Calculated properties

- α-MoB (001) on top of α-Ti3SiC2 (10-12): r²SCAN+rVV10 ideal work of separation 4.05 J/m2, minimum atom–atom distance between film and substrate 1.74 Å, contact potential Vc 0.0200 eV
- cubic CoAl (110) on top of TiSi2 (111) (Fddd): r²SCAN+rVV10 ideal work of separation 3.27 J/m2, minimum atom–atom distance between film and substrate 2.13 Å, contact potential Vc 0.379 eV
- cubic LaRu2 (100) on top of rhombohedral NiS (11-20): r²SCAN+rVV10 ideal work of separation 3.26 J/m2, minimum atom–atom distance between film and substrate 2.24 Å, contact potential Vc -3.07 eV
- tetragonal Zr2Ni (110) on top of rhombohedral Fe2O3 (10-11): r²SCAN+rVV10 (remark: this method failed a lab check: work of separation) ideal work of separation 4.61 J/m2